First-principles data

1. HCl adsorbed on Ir(111) with an Cl precoverage of 7.8 nm⁻², in-plane cell area 1.03 nm²: r²SCAN+rVV10//rev-vdW-DF2 (remark: the same calculation in rev-vdW-DF2 missed its lab check on clean surfaces; the search may have missed a lower arrangement of the layer) E_ads (negative if bound) -0.25 eV
2. gas-phase dissociative ionization e⁻ + Zr(vinyl)Cl3 → ZrCl3 + C2H3⁺ + 2 e⁻: CCSD(T)//ωB97X-D3(BJ) (remark: not checked against measurements) 0 K thermochemical threshold energy 12.02 eV